Simulation summary

(OH + H)/Si(100)-(2×1) at one pair per dimer with all OH along the same edge of the row, reaction O-H* + O-Ti(NMe2)3* → (O)2Ti(NMe2)2* + HNMe2 (later ligand exchange; following O-H* + Ti(NMe2)4 → O-Ti(NMe2)3* + HNMe2; the grafted Ti is bonded to one O of the surface), calculated in a cell of 1.18 square nanometers | r²SCAN+rVV10 (remark: its k-points omit Γ, so the gap may be too wide) | top of the slab's occupied states referenced to vacuum before the step -4.36 eV | lowest unoccupied energy level of the starting slab with respect to vacuum -2.82 eV
(0001) surface of β-Si$_{3}$N$_{4}$ terminated by NH$_{2}$ (6.0 nm⁻²) and NH (6.0 nm⁻²), etch step (*N)2(*NH)HfF + HCl(g) → (*N)2HfClF···*NH2 (HCl adding across the Hf-N back bond (to *NH); Hf in place of the reacting Si atom; the site also has a dative bond to *NH), computational cell spanning 1.50 nm² in the surface plane | r²SCAN+rVV10 | highest occupied orbital energy of the initial slab on the absolute vacuum scale -4.55 eV | pre-reaction lowest unoccupied energy level of the slab with respect to vacuum -0.71 eV | vacuum-aligned highest occupied level of the product slab, free of gaseous products -5.03 eV | E$_{LUMO}$ of the reacted slab (E$_{vac}$ = 0, any gas product removed) -1.02 eV
amorphous SiO2 with 4.1 F per nm², etch step (*O)2SiF2 + COF2(g) → (*O)SiF3 + *OCOF (COF2 breaking the Si-O back bond; once the site has reacted with 1 HF), at the Si that starts bonded to F at 1.56, F at 1.57, O at 1.60 and O at 1.60 Å, whose 1.60 Å bond breaks, 1.45 nm² cell | r²SCAN+rVV10 (remark: one edge is a state of the slab's back; one patch of a glass that a learned potential made; one site of one small amorphous model; the surface is metastable, as it has a lower form) | highest occupied orbital energy of the initial slab on the absolute vacuum scale -8.84 eV | pre-reaction lowest unoccupied energy level of the slab with respect to vacuum -2.33 eV